Simulation summary

Task: estimate the r2SCAN+rVV10 result for a single Na adatom on 1L-WS2 (remark: this method missed its lab check on metal adatoms).
Answer: energy of adsorption from the free atom (negative for stable adsorption) -0.937 eV

Q: What does RPBE give for Ti/Cu(111) (single adatom, 3% biaxial tensile strain) (remark: the same calculation in r2SCAN+rVV10 missed its lab check on metal adatoms)?
A: The energy of adsorption from the free atom (negative for stable adsorption) is -2.859 eV.

Q: What does GGA-PBEsol give for a lone In ad-atom on Ru(10-10) (remark: the same calculation in r2SCAN+rVV10 missed its lab check on metal adatoms)?
A: The energy of adsorption from the free atom (negative for stable adsorption) is -4.042 eV.

Task: estimate the r2SCAN+rVV10 result for a single Bi atom adsorbed on clean InP(110) (remark: this method missed its lab check on metal adatoms).
Answer: energy of adsorption from the free atom (negative for stable adsorption) -1.860 eV

Q: What does GGA-PBEsol give for Mn/Ir(111) (single adatom, 3% biaxial tensile strain) (remark: the same calculation in r2SCAN+rVV10 missed its lab check on metal adatoms)?
A: The energy of adsorption from the free atom (negative for stable adsorption) is -4.421 eV.

Q: What does RPBE give for a single Ga adatom on Ta(110) (remark: the same calculation in r2SCAN+rVV10 missed its lab check on metal adatoms)?
A: The energy of adsorption from the free atom (negative for stable adsorption) is -2.871 eV.

Q: What does r2SCAN+rVV10 give for a lone Cr ad-atom on Ni(100) (remark: this method missed its lab check on metal adatoms)?
A: The energy of adsorption from the free atom (negative for stable adsorption) is -3.031 eV.

Task: estimate the rev-vdW-DF2 result for an isolated Fe adatom on a 1T-SnS2 monolayer (remark: the same calculation in r2SCAN+rVV10 missed its lab check on metal adatoms).
Answer: energy of adsorption from the free atom (negative for stable adsorption) -4.153 eV